Computed values

crystal, system, method, A_iso(¹³C) [MHz], dipolar ¹³C hyperfine coupling constant T (A∥ = a_iso + 2T) [MHz], local spin population from Voronoi analysis [electrons], site-projected net spin of s character (PAW sphere) [electrons], PAW-sphere p spin population of the atom [electrons]
3C-carborundum, "complex of aluminum replacing silicon and aluminum replacing silicon (Al_Si–Al_Si), 3C polytype, charge -1, spin 1/2, about C2v symmetry, nucleus: C with 4 Si at 1.87 to 1.89 Å, 3.0 Å from the atom with the most spin, mean of 4 alike", HSE06 hybrid DFT, 2.77, 2.81, 0.023, 0.001, 0.015